Computed values

* monoclinic HfWGa$_6$ (C2/m): PBE density of states within about 0.2 eV of the Fermi level 0.361 states/eV per atom
* KYCoO3 (Imm2): HSE06 net moment 0.2 μB per atom
* monoclinic ordered Cs$_{0.5}$Rb$_{1.5}$Se$_3$ (Cm): PBEsol lattice constant a 11.03 Å, lattice constant b 7.696 Å, lattice constant c 7.810 Å, density 4.324 g/cm³, mean distance to the nearest neighbour 2.818 Å, β of the conventional cell 90.71 °
* monoclinic CdZn$_3$S$_3$Se (Cm): PET-MAD-S 1.6 (machine-learned potential) energy of formation -0.9 eV per atom
* rhombohedral CaMgOS (R3m), under an applied pressure of 2.5 GPa: PBE volume 16 Å³ per atom
* monoclinic In$_2$Ga$_5$AlN$_8$ (Cm), under biaxial strain of +3% in the (100) plane: PBE mean electron mass 0.10 electron masses
* triclinic BaFe$_2$V$_2$O$_8$ (P1): r2SCAN calculated gap between filled and empty bands at the mesh's k-points, which can be wider than the band gap (0 if under 0.1 eV) 0.38 eV
* quartz (silicon(IV) oxide) (P3$_2$21), under an applied pressure of 3 GPa: GW (G0W0@PBE) calculated band gap 9.1 eV [observed: SiO2 (quartz, P3121) at ambient pressure: band gap = 9.0 eV (approximate)]
* Al6PAs2Sb3 (P3m1), +2.25% biaxial strain in the (0001) plane: r2SCAN (remark: without LO-TO splitting) top optical phonon 428 cm⁻¹
* monoclinic ordered In$_{0.5}$Ga$_{0.5}$N (Cm), under uniaxial strain of +1.5% in the [010] direction: PET-OMat-S (machine-learned potential) volume 14 Å³ per atom
* Si2CGe (Cm), -2.4% uniaxial strain along [100]: PET-OMAD-S (machine-learned potential) volume 15 Å³ per atom
* InGaP2 (P3m1), on the lattice of InGaAs2: PBEsol lowest optical phonon at the zone centre (negative if imaginary) 68.09 cm⁻¹